compound & space group & case & functional & remark & result \\
\hline
LuCoGa$_5$ & P4/mmm & - & BLYP & - & electronic DOS in a window of about ±0.2 eV centered on the Fermi energy 0.290 states/eV per atom \\
Cs$_4$Au$_2$BiP & Amm2 & - & HSE06 & - & calculated direct band gap 1.492 eV; directional harmonic mean hole mass ⟨1/m$_h$*⟩⁻¹ 1.038 m_e \\
CuSnBi & I4mm & - & LDA & doubtful & average Fermi velocity 8.351 10⁵ m/s \\
Mg$_3$Pt$_2$Sn$_2$ & R$\bar{3}$m & - & LDA & - & calculated bandgap 0.0 eV \\
ordered Mg$_{0.5}$Cd$_{0.5}$S$_{0.75}$Se$_{0.25}$ & Pmm2 & - & PBEsol & - & median optical transition energy 5.873 eV \\
Ti$_6$NiAl & Pm$\bar{3}$ & - & r²SCAN & - & average volume per atom 16 Å³/atom \\
NdScOS$_2$ & P4/nmm & - & r²SCAN & - & electronic DOS in a window of about ±0.2 eV centered on the Fermi energy 0.953 states/eV per atom; spin polarization around the Fermi energy 96.39 %; maximum local spin moment 2.650 μB \\
MnFe$_4$Co$_4$Ni & P4mm & uniaxially strained by -1.5% along [110] & PBEsol & - & ⟨ε$_⊥$⟩ -0.319 % \\